| Formula | Symmetry | Case | Theory | Remark | Result |
|---|---|---|---|---|---|
| Pt(111) surface with a 1/4 ML (2×2) oxygen overlayer in fcc hollow sites | - | C atom (in C9H9O3Ru; bonded to O and Ru, and to Pt of the surface; C-O 1.17 Å, C-Ru 2.00 Å, C-surface Pt 2.04 Å) of the adsorbed product of the step Ru(dmbd)(CO)3 → C9H9O3Ru* + H* (Ru(dmbd)(CO)3 dissociates at a C-H bond of one of the diene's methyls; dmbd = 2,3-dimethylbutadiene), at a coverage of 0.94/nm² | PBEsol ΔSCF on r²SCAN+rVV10 geometries | not checked against measurements; the program warned about the relaxation's electronic state; the product may have lower forms | shift in carbon 1s binding energy, after adding the work function of the surface without adsorbates, from that of carbon bonded to oxygen and ruthenium in Ru(dmbd)(CO)$_3$ vapor -0.94 eV |
| uncovered (0001) face of ruthenium | - | C atom (bonded to N and 3 C; C-N 1.47 Å, C-C 1.53 Å) of intact adsorbed Mo(NtBu)2(NMe2)2, at a coverage of 0.63/nm² | RPBE ΔSCF on r²SCAN+rVV10 geometries | not checked against measurements; partly dissociated, with a bond stretched by over 18% | core-level C 1s binding-energy shift (relative to C bonded to N and 3 C in gaseous Mo(NtBu)2(NMe2)2, after adding the adsorbate-free surface's work function) -0.06 eV |
| uncovered (110) face of molybdenum | - | C atom (bonded to 3 H and C) of intact adsorbed HNEtMe, at a coverage of 0.89/nm² | RPBE ΔSCF on r²SCAN+rVV10 geometries | not checked against measurements | core-level C 1s binding-energy shift (relative to C bonded to 3 H and C in gaseous HNEtMe, after adding the adsorbate-free surface's work function) -1.12 eV |
| uncovered (111) face of iridium | - | C atom (in C5H4; bonded to 2 C, and to 2 Ir of the surface) of the adsorbed product of the step C5H5* → C5H4* + H* (earlier: Cp is adsorbed alone), at a coverage of 0.98/nm² | PBEsol ΔSCF on r²SCAN+rVV10 geometries | not checked against measurements; the product may have lower forms | core-level C 1s binding-energy shift (relative to C bonded to H and 2 C in gaseous CpH, C-C 1.35 to 1.46 Å, after adding the adsorbate-free surface's work function) -0.46 eV |
| cubic carbon | Fd$\bar{3}$m | substitutional sodium (Na$_{C}$), charge -3, atom: C with 3 C at 1.46 Å and 1 Na at 1.89 Å, 1.9 Å from the defect | r²SCAN ΔSCF | such values missed their lab check; one k-point can split like atoms by about 0.3 eV | ΔBE(C 1s) vs. defect-free bulk -6.03 eV; initial-state term of ΔE$_B$(C 1s) (defective minus perfect crystal) -5.98 eV; final-state term of the C 1s CLS (referenced to the defect-free bulk) -0.05 eV |
| uncovered (110) face of tungsten | - | C atom (bonded to H and 2 C, and to 2 W of the surface) of intact adsorbed Mo(C6H6)2, at a coverage of 0.88/nm² | RPBE ΔSCF on r²SCAN+rVV10 geometries | not checked against measurements; partly dissociated, with a bond stretched by over 18% | core-level C 1s binding-energy shift (relative to C bonded to H, 2 C and Mo in gaseous Mo(C6H6)2, after adding the adsorbate-free surface's work function) -0.74 eV |
| bare monoclinic HfO2(001) | - | C atom (bonded to 2 C and O) of intact adsorbed hexafluoroacetylacetone (enol), coverage 0.95 per nm² | PBEsol ΔSCF on r²SCAN+rVV10 geometries | not checked against measurements; the surface is metastable, as it has a lower form; at best metastable, as a reacted form is lower; a bond of the surface opens | change in carbon 1s binding energy from that of carbon bonded to O and 2 C in gaseous hexafluoroacetylacetone at heavy-atom distances of 1.23, 1.43 and 1.54 Å -1.85 eV |
| Si$_{0.5}$Ge$_{0.5}$(100)(2×1) surface with one hydrogen atom bonded to each end of every dimer | - | C atom (in C9H21O3Ti; bonded to 3 H and C; one of 6 alike) of the adsorbed product of the step Si-H* + Ti(OiPr)4 → Si-Ti(OiPr)3* + iPrOH, at a coverage of 0.82/nm² | r²SCAN ΔSCF on r²SCAN+rVV10 geometries | not checked against measurements; one random arrangement of the alloy; the product may have lower forms | core-level C 1s binding-energy shift (relative to C bonded to 3 H and C in gaseous Ti(OiPr)4) -0.30 eV; initial-state part of the C 1s shift (relative to C bonded to 3 H and C in gaseous Ti(OiPr)4) 0.77 eV; final-state (screening) part of the C 1s shift (relative to C bonded to 3 H and C in gaseous Ti(OiPr)4) -1.07 eV |
| am-Al$_2$O$_3$ with a surface OH concentration of 7.2 per nm² | - | C atom (bonded to 3 H and Si; one of 3 alike) of intact adsorbed SiMe3(NMe2), at a coverage of 0.90/nm² | r²SCAN ΔSCF on r²SCAN+rVV10 geometries | not checked against measurements; one small patch, and a learned potential made the glass; the surface is metastable, as it has a lower form | XPS chemical shift of C 1s with respect to C bonded to 3 H and one Si in gaseous (dimethylamino)trimethylsilane 0.03 eV |
| clean Cu$_2$O(111) surface | - | C atom (in C13H17HfO; bonded to 3 C and Hf; one of 2 alike) of reacted Hf(MeCp)2Me(OMe) (split into C13H17HfO (on O) and CH3 (on Cu)), at a coverage of 0.81/nm² | r²SCAN ΔSCF on r²SCAN+rVV10 geometries | not checked against measurements; another termination may be more stable; the surface is metastable, as it has a lower form; includes a rearrangement of the slab; other products may be lower; less sure, as electrons probably drifted into a level that the hole pulls down | core-level C 1s binding-energy shift (relative to C bonded to 3 C and Hf in gaseous Hf(MeCp)2Me(OMe)) 0.07 eV; final-state (screening) part of the C 1s shift (relative to C bonded to 3 C and Hf in gaseous Hf(MeCp)2Me(OMe)) -1.26 eV |
| pristine NiSi(010) in the Pnma setting with b as the smallest lattice parameter | - | C atom (bonded to H and 2 C, and to Si of the surface) of intact adsorbed CoCp2, at a coverage of 0.89/nm² | r²SCAN ΔSCF on r²SCAN+rVV10 geometries | not checked against measurements; the thin slab distorts; the surface is metastable, as it has a lower form; partly dissociated, with a bond stretched by over 18%; a bond of the surface opens | work-function-corrected C 1s binding energy shift vs. C with 4 bonded H neighbours in CH$_4$ vapour (Φ of the adsorbate-free surface added) -1.82 eV; C 1s binding-energy shift excluding final-state relaxation, with the pre-adsorption surface work function added (reference: C bonded to 4 H in gas-phase CH$_4$) 1.98 eV; final-state (FS) term of the C 1s CLS (ref. C bound to 4 H in CH$_4$ gas, adsorbate-free surface WF added) -3.80 eV |
| bare Co(0001) | - | C atom (in C2H5; bonded to 2 H and C, and to 3 Co of the surface) of the adsorbed product of the step ZnEt2 → ZnEt* + Et*, coverage 1.19 per nm² | RPBE ΔSCF on r²SCAN+rVV10 geometries | not checked against measurements; the product may have lower forms | ΔBE (C 1s, adsorbate-free surface WF added) vs. C bonded to 3 H and C in DEZn gas -1.38 eV |
| hydroxylated anatase TiO$_2$(001) at a terminal OH coverage of 4.7 nm⁻² | - | C atom (in C2H6Al; bonded to 3 H and Al; C-Al 1.97 Å) of the adsorbed product of the step O-H* + AlMe3 → O-AlMe2* + CH4, at a coverage of 0.78/nm² | HSE06 ΔSCF on r²SCAN+rVV10 geometries | not checked against measurements; the real surface's full reconstruction is left out; the product may have lower forms | chemical shift of the carbon 1s binding energy relative to carbon bound to 3 H and Al in vapour-phase trimethylaluminium -1.07 eV |
| bare Ge(100), with buckled dimers (p(2×2)) | - | C atom (in C5H5; bonded to H and 2 C; C-C 1.36 to 1.45 Å; one of 2 alike) of the adsorbed product of the step MgCp2 → Mg(C5H5)* + C5H5*, coverage 0.78 per nm² | r²SCAN ΔSCF on r²SCAN+rVV10 geometries | not checked against measurements; the product may have lower forms | shift in carbon 1s binding energy from that of carbon bonded to H, 2 C and Mg in gaseous bis(cyclopentadienyl)magnesium -1.09 eV; initial-state term of the C 1s core-level shift versus C with H, 2 C and Mg neighbours in MgCp2 vapour 0.98 eV; final-state (screening) contribution to the C 1s binding-energy shift relative to C bonded to H, 2 C and Mg in gaseous MgCp2 -2.07 eV |
| clean bixbyite In$_2$O$_3$(111) surface | - | C atom (bonded to 2 H, O and C) of intact adsorbed EtOH, at a coverage of 0.56/nm² | PBEsol ΔSCF on r²SCAN+rVV10 geometries | not checked against measurements | C 1s binding energy shift relative to gas-phase C2H5OH (C bonded to 2 H, O and C) -0.34 eV |
| OH- and H-passivated Si(100)-2×1 (one of each per dimer, OH lining one side of the row and H the other) | - | C atom (in C4H12NSi; bonded to 2 H, N and C; one of 2 alike) of the adsorbed product of the step O-H* + SiH2(NEt2)2 → O-SiH2(NEt2)* + HNEt2, at a coverage of 0.85/nm² | PBEsol ΔSCF on r²SCAN+rVV10 geometries | not checked against measurements; the surface is metastable, as it has a lower form; the product may have lower forms | shift in C 1s binding energy relative to C bonded to 2 H, N and C in gas-phase SiH2(NEt2)2 (BDEAS) -0.61 eV |
| gaseous propene | - | C atom (bonded to 2 H and C), one molecule in free space | CCSD(T) with a fixed core hole on r²SCAN+rVV10 geometries | - | C 1s CLS relative to C coordinated to 4 H in an isolated CH$_4$ molecule -0.53 eV |
| SiO$_2$(101) (α-cristobalite, single SiOH: 4.9 nm⁻²) | - | C atom (in C6H17HfN2; bonded to 3 H and N; 3.9 Å above the adsorbate-free surface's top heavy atom) of the adsorbed product of the step O-Hf(NEtMe)3* + H2 → O-HfH(NEtMe)2* + HNEtMe (earlier: Hf(NEtMe)4 binds at O-H and loses NEtMe as HNEtMe), at a coverage of 0.61/nm² | HSE06 ΔSCF on r²SCAN+rVV10 geometries | not checked against measurements; the product may have lower forms | core-level C 1s binding-energy shift relative to C bonded to 3 H and N in gaseous Hf(NEtMe)4, a mean over 4 such atoms -0.12 eV |
| SiO$_2$/4H-SiC structure with polar interfaces | - | C atom (bonded to 3 Si at 1.88 to 1.90 Å and 1 P at 1.89 Å; bonded to the added P; 1.4 Å into the 4H-SiC from the interface at the Si face (0001) of 4H-SiC) at a Si dangling bond (backed by three C) with P in place of the Si (charge 0; 0.6 Å into the 4H-SiC from the interface at the Si face (0001) of 4H-SiC) in a stack | PBEsol ΔSCF on HSE06 geometries | atoms' shifts narrowly missed their lab check; one small model of the interface | XPS binding-energy shift of C 1s from the same atom's defect-free value 0.35 eV; C 1s chemical shift due to initial-state effects, relative to the same atom in the defect-free system 0.47 eV; screening part of the defect-induced C 1s core-level shift (same atom, with vs. without the defect) -0.12 eV |
| uncovered (111) face of copper | - | C atom (in CH3; bonded to 3 H, and to 3 Cu of the surface; one of 2 alike) of the adsorbed product of the step AlMe2* → AlMe* + Me* (earlier: AlMe3 monomer dissociates at its bond to Me), at a coverage of 1.14/nm² | r²SCAN ΔSCF on r²SCAN+rVV10 geometries | not checked against measurements; the product may have lower forms | C 1s CLS (reference: C bonded to 3 H and Al in TMAl gas, WF of the adsorbate-free surface added) -0.91 eV; initial-state part of the C 1s shift (relative to C bonded to 3 H and Al in gaseous AlMe3, after adding the adsorbate-free surface's work function) 2.35 eV; final-state (screening) part of the C 1s shift (relative to C bonded to 3 H and Al in gaseous AlMe3, after adding the adsorbate-free surface's work function) -3.26 eV |
| uncovered (111) face of palladium | - | C atom (in C2H6N; bonded to 3 H and N; one of 2 alike) of the adsorbed product of the step Ti(NMe2)4 → Ti(NMe2)3* + NMe2*, at a coverage of 0.95/nm² | PBEsol ΔSCF on r²SCAN+rVV10 geometries | not checked against measurements; the product may have lower forms | core-level C 1s binding-energy shift (relative to C bonded to 3 H and N in gaseous Ti(NMe2)4, a mean over 8 such atoms, after adding the adsorbate-free surface's work function) -0.46 eV |
| bare β-Ga2O3(010) | - | C atom (bonded to 3 H and Si; one of 3 alike) of intact adsorbed SiMe3Cl, coverage 0.73 per nm² | PBEsol ΔSCF on r²SCAN+rVV10 geometries | not checked against measurements; the surface is metastable, as it has a lower form; at best metastable, as a reacted form is lower | C 1s core-electron binding energy shift (ΔCEBE) from the C site with 3 H and one Si as bonded neighbours in an isolated SiMe3Cl molecule 0.64 eV |
| bare Al(111) | - | C atom (bonded to 3 H and C; one of 4 alike) of intact adsorbed Si(OEt)4, coverage 0.91 per nm² | RPBE ΔSCF on r²SCAN+rVV10 geometries | not checked against measurements; the hole is probably overscreened in this small cell; a charge-transfer final state, so the main line may lie higher | core-level C 1s binding-energy shift (relative to C bonded to 3 H and C in gaseous Si(OEt)4, after adding the adsorbate-free surface's work function) -0.10 eV |
| β-Si$_3$N$_4$ (10$\bar{1}$0) surface without adsorbates | - | C atom (in CH3; bonded to 3 H, and to Si of the surface; one of 2 alike) of reacted AlMe3 (split into CH3Al (on N) and 2 × CH3 (on Si)), at a coverage of 0.76/nm² | r²SCAN ΔSCF on r²SCAN+rVV10 geometries | not checked against measurements; other products may be lower | chemical shift of the carbon 1s binding energy relative to carbon bound to 3 H and Al in vapour-phase trimethylaluminium 0.66 eV; initial-state C 1s CLS (ref.: C bonded to 3 H and Al in gas-phase TMA, AlMe3) 1.68 eV; final-state effect on the carbon 1s binding-energy shift relative to carbon bonded to 3 H and Al in gas-phase TMA -1.02 eV |